Simulation summary

## LiCeBr₅ [C2/c]
r2SCAN with spin–orbit coupling results
valence spin splitting: 0.00 meV
valence spin splitting coefficient α: 0.00 eV Å
conduction spin splitting: 0.00 meV
conduction spin splitting coefficient α: 0.00 eV Å